DFT results

According to HSE06 ΔSCF on r2SCAN+rVV10 geometries, a Cr atom (bonded to 2 O and 2 Cl) of gaseous dichlorodioxochromium (CrO2Cl2) (isolated molecule) (remark: functionals disagree widely; less sure for a transition metal in a compound) has a core-level Cr 2p3/2 binding-energy shift (relative to Cr bonded to 6 C in gaseous Cr(CO)6) of 5.95 eV.